Computed values

[PET-MAD-S 1.6 (machine-learned potential)] SrHgIn2Ge (space group I4mm), -2.4% biaxial strain in the (110) plane, other dimensions held: softest optical mode frequency at q = 0 (negative if unstable) = 33.20 cm-1
[optB88-vdW] NiAs-type IrSn: softest optical mode frequency at q = 0 (negative if unstable) = 93.74 cm-1
[MACE-MPA-0 (machine-learned potential)] strontium carbonate (SrCO₃) (space group R3m): softest optical mode frequency at q = 0 (negative if unstable) = 48.35 cm-1
[MACE-MPA-0 (machine-learned potential)] MgCuZn₂ (space group Cmmm): softest optical mode frequency at q = 0 (negative if unstable) = 92.77 cm-1
[rev-vdW-DF2] SnMoS₃Te (space group P3m1): softest optical mode frequency at q = 0 (negative if unstable) = 21.99 cm-1
[r2SCAN] BeMg3S3Se (space group R3m): softest optical mode frequency at q = 0 (negative if unstable) = 44.93 cm-1, average high-frequency dielectric constant = 4.172, mean long-wavelength refractive index = 2.043, birefringence Δn (n_e − n_o) = -0.020
[HSE06] indium monotelluride (InTe) (space group Fm3̄m), +3% shear deformation between [001] and [110]: softest optical mode frequency at q = 0 (negative if unstable) = 76.64 cm-1
[optB88-vdW] 2H-tungsten diselenide: softest optical mode frequency at q = 0 (negative if unstable) = 23.32 cm-1
[r2SCAN] La₃FeBi (space group R3m) (remark: doubtful): softest optical mode frequency at q = 0 (negative if unstable) = -51.48 cm-1
[PBEsol] Na₂KAt₃ (space group P3̄m1): softest optical mode frequency at q = 0 (negative if unstable) = 33.15 cm-1, average high-frequency dielectric constant = 3.819, mean long-wavelength refractive index = 1.954, birefringence Δn (n_e − n_o) = -0.002
[PBEsol] Hf₃Pt₃Ge₂C (space group I4̄m2): softest optical mode frequency at q = 0 (negative if unstable) = 48.09 cm-1
[PBEsol] ScNbS₄ (space group C2/m): softest optical mode frequency at q = 0 (negative if unstable) = -96.51 cm-1
[PBEsol] Cu4ZnGe2 (space group P4/mmm): softest optical mode frequency at q = 0 (negative if unstable) = 32.14 cm-1
[r2SCAN+D3(BJ)] AsSeBr (space group R3m): softest optical mode frequency at q = 0 (negative if unstable) = 82.09 cm-1
[PBEsol] HfCuSn (space group P6₃mc): softest optical mode frequency at q = 0 (negative if unstable) = 91.85 cm-1
[PBEsol] MgCdZn₃Se₅ (space group Imm2): softest optical mode frequency at q = 0 (negative if unstable) = 38.59 cm-1